Simulation summary

With DFT (PBEsol), we obtain for cubic Laves phase Al2U (+1.6% [001] uniaxial strain) a V/N of 18.6 Å³ per atom.
Calculations on CSn [P3m1] with WC yield a V/N of 15.9 Å³ per atom.